Computed values

layered hexagonal (held flat) AlN with Sc on 41.7% of the cation sites (clamped to the wurtzite phase's (0001) plane at +1% biaxial strain, one quasi-random Al28Sc20N48 cell) was studied in GGA-PBEsol (remark: not checked against measurements), where its lattice constant a equals 3.351 Å and its lattice constant c equals 4.414 Å.

Within LDA, rutile TiO2 with 4 Ge for Ti in 8 formula units (one quasi-random cell, stress-free, space group Cm, the ideal rutile cell's axes a ≤ b) (remark: not checked against measurements) is found to have a lattice constant a of 4.472 Å, a lattice constant b of 4.472 Å, a lattice constant c of 2.899 Å, a volume per formula unit of 28.99 Å³ and a largest deviation of a cell angle from 90° of 0.2 degrees.

Lu-substituted GaN in the layered hexagonal phase, kept flat, with Lu at 8.33% cation-site occupancy (on a wurtzite-phase (0001) template at +1% epitaxial strain, single quasirandom Ga44Lu4N48 supercell) was studied in LDA (remark: not checked against measurements), where its lattice constant a equals 3.227 Å and its lattice constant c equals 4.907 Å.

Within GGA-PBEsol, wurtzite AlN with B on 8.33% of the cation sites (stress-free, one quasi-random Al44B4N48 cell) (remark: not checked against measurements) is found to have a lattice constant a of 3.069 Å and a lattice constant c of 4.914 Å.